First-principles data

BEEF-vdW predicts that Mg substituting for Sn in alpha-Sn (Fd-3m) (1 in 32) (remark: doubtful) has a D(E) averaged from about 0.4 eV below to about 0.4 eV above EF of 0.303 states/eV per atom.
DFT (r2SCAN) gives a neutral Sc-site vacancy (site 2 of 3) in tetragonal LaSc3Zn4 (P4/mmm, #123) (32-atom cell) a D(E) averaged from about 0.4 eV below to about 0.4 eV above EF of 0.819 states/eV per atom.
r2SCAN+SOC gives the (100) surface plane of tetragonal FePd3 (I4/mmm, #139) (3.8 Å film) a net spin moment of 1.1 μB per atom.
DFT (PBEsol) gives an In-for-Si substitution in gupeiite (Fe3Si) (1 in 8) a D(E) averaged from about 0.4 eV below to about 0.4 eV above EF of 0.924 states/eV per atom, a spin polarization near the Fermi level of 9.42 % and a highest spin moment of any atom of 2.547 μB.